With r2SCAN on HSE06 geometries, we obtain for Al on Ge's site in rutile GeO2 in P42/mnm (charge 0, spin 1/2, about Cs symmetry, nucleus: Ge with 6 O at 1.83 to 2.02 Å, 2.02 Å from the atom with the most spin) a C_Q(⁷³Ge) of -14.2 MHz and a Voronoi spin population of the atom of -0.007 electrons. With PBEsol on HSE06 geometries, we obtain for a Ge_N center in beta-N4Si3 (charge 0, spin 1/2, on the N site with 3 Si at a mean 1.73 Å, about C3h symmetry, nucleus: Ge with 3 Si at 2.14 Å, part of the defect and with the most spin) (remark: this charge is never the stable one) a C_Q(⁷³Ge) of -109 MHz and a Voronoi spin population of the atom of 0.487 electrons.